Calculated properties

With PBEsol (partly with r2SCAN force constants) + T-matrix and Boltzmann transport, we obtain for substitutional Rh (Rh_{C}) in cubic diamond (carbon) (q = +1, n_def = 1 × 10²⁰ cm⁻³, no scattering by free carriers) (remark: the same calculation in r2SCAN missed its lab check on dopants that give free carriers; from a small supercell, whose images affect the defect strongly) a mean inverse phonon lifetime at 4 THz from the defect mass difference alone of 4.4 ns⁻¹, a mean inverse phonon lifetime at 6 THz from the defect mass difference alone of 63 ns⁻¹, a mean inverse phonon lifetime at 8 THz from the defect mass difference alone of 810 ns⁻¹, a mean inverse phonon lifetime at 12 THz from the defect mass difference alone of 110 ns⁻¹, a mean inverse phonon lifetime at 16 THz from the defect mass difference alone of 62 ns⁻¹ and a mean inverse phonon lifetime at 24 THz from the defect mass difference alone of 80 ns⁻¹.
With PBEsol on HSE06 geometries, we obtain for Pt on the Ga site (Pt_{Ga}) in GaN (gallium nitride) (charge 0, spin 3/2, about C3v symmetry, nucleus: Pt with 4 N at 2.09 to 2.10 Å, part of the defect and with the most spin) (remark: transition-metal guests' couplings missed their lab check; much of the isotropic part may be the PAW potential's error; the orbital term is left out, and may be large) an isotropic hyperfine interaction a_iso with platinum-195 of -597 MHz.
Calculations on HfO₂:La (Pca2₁, 6.25% cation-site substitution, 1.56% of O sites vacant for charge balance) (single-domain (001) epitaxial film at +1% in-plane biaxial strain, single Hf₃₀La₂O₆₃ SQS, 1 ∥ long axis, 3 ∥ polarization defined relative to the fluorite phase) with LDA (remark: not checked against measurements) yield an elastic stiffness C44 of 89 GPa, an elastic stiffness C55 of 82 GPa and an elastic stiffness C66 of 114 GPa.
Calculations on polar orthorhombic (Pca21) ZrO2 with uncompensated vacancies on 1.56% of the O sites ((001) film at 0% biaxial strain, Zr32O63 cell) with LDA (remark: not checked against measurements) yield an a lattice parameter of 5.213 Å, a lattice constant b of 5.016 Å and a lattice constant c of 5.020 Å.
Calculations on a Sn atom (bonded to 4 O) of gaseous tetrakis(tert-butoxo)tin (Sn(OtBu)4) (isolated molecule) with r2SCAN on r2SCAN+rVV10 geometries yield a Q_Bader of Sn (ground state) of 2.37 e and a Sn Bader charge (core-hole state, incl. hole charge) of 2.63 e.
With r2SCAN+rVV10, we obtain for the band of the rock of CH3 bonded to Si (mixed with the antisymmetric Si-C stretch of CH3 bonded to Si; motion of the slab's own bonds; the 3rd highest in wavenumber of 3 such; 12 modes per cell) on α-cristobalite SiO2(101) with 2.4 OSiMe3 and 2.4 OH per nm² (1.6 nm² cell) (remark: not checked against measurements; one of several forms of this termination; less sure, as it couples to atoms that were held) an infrared intensity per cell for polarization perpendicular to the surface of 4.0 km/mol.
Calculations on a Si dangling bond backed by two C and one N near the nitrided SiO₂/4H-SiC(112̄0) interface (0.6 Å into the 4H-SiC from interface 1, total charge 0, reaction: Si• + NH3 → Si-NH2 + H) with r2SCAN + harmonic transition-state theory (remark: one path at one site in one model; the bonds that change differ from those named; only H's modes are counted; no tunnelling; not checked against measurements) yield a forward kinetic isotope effect, k_H/k_D, at 125 °C of 7.6, a forward kinetic isotope effect, k_H/k_D, at 400 °C of 3.2, a KIE (k_H/k_D) of the reverse reaction at 125 °C of 1.2 and a KIE (k_H/k_D) of the reverse reaction at 400 °C of 1.3.
With B3LYP-D4/C-PCM, we obtain for the first intermediate in the aqueous cleavage of the Si-O bond of Si(OH)3-OSiH3 (a cluster model of SiO2) by two HF (3 further explicit waters, etchant at 1 mol/L, its parts already together, associative path; at this point: adduct) a Si–O distance to the leaving group of 1.766 Å, an interatomic distance between Si and F in the new bond of 1.740 Å and a ∠(new ligand–central atom–leaving group) of 179 degrees.
With B2GP-PLYP-D3(BJ)//ωB97X-D3(BJ), we obtain for the dissociation of HfF₄(NH₃) into HfF₃(NH₃) and F in the gas phase (remark: not checked against measurements) a bond strength (BDE, 0 K) of 7.05 eV.
With r2SCAN+rVV10, we obtain for wurtzite AlN alloyed with Er at 8.33% of the cation sites (no applied stress, one quasirandom Al₄₄Er₄N₄₈ supercell, lowest-energy route found for polarity inversion of 48 f.u., path unconstrained) (remark: not checked against measurements) a ferroelectric switching barrier of 75.0 meV per formula unit.
Calculations on an antiparallel bilayer of PtSe2 on GaSe in AbbA BaC stacking (sites lettered from the bottom, anions in capitals, strained to a common lattice) with HSE06 on r2SCAN+rVV10 geometries (remark: not checked against measurements) yield a valence band maximum with respect to the top-side vacuum level, at 0.21 of the Γ→K distance of -5.958 eV, a share of the VBM partial charge density in layer 1 from the bottom of 45 %, a share of the VBM partial charge density in layer 2 from the bottom of 55 %, an energy of the conduction band bottom at 0.48 of the Γ-to-M distance, measured from the vacuum level above of -4.185 eV, a layer 1 character of the conduction-band minimum (bottom layer = 1) of 4 % and a layer 2 character of the conduction-band minimum (bottom layer = 1) of 96 %.
Calculations on the band of the antisymmetric Si-N stretch of NH bonded to two Si (mixed with the bend of NH bonded to two Si; one mode per cell) at the reacting site after the step N-H* + MoF6 → N-MoF5* + HF on β-Si₃N₄(0001) (NH₂: 6.0 nm⁻², NH: 6.0 nm⁻²) (simulation cell of 1.5 nm²) with r2SCAN+rVV10 (remark: not checked against measurements; the product may have lower forms; less sure, as it couples to atoms that were held) yield an infrared intensity per cell for polarization perpendicular to the surface of 3.4 km/mol.